At the RPBE level, the •As(Ga2As) dangling bond near the Al2O3/GaAs(001) interface with As termination (1.2 Å into the GaAs from interface 1, the upper As-terminated (001) face of GaAs against Al2O3, total charge 0, reaction: among the atoms of As• + HCl, a step that breaks Cl-H and forms As-H) (remark: one path at one site in one model; a more direct path may be much lower; not checked against measurements) shows an energy of the transition state relative to the neutral passivated site alone and a free H atom of -1.15 eV.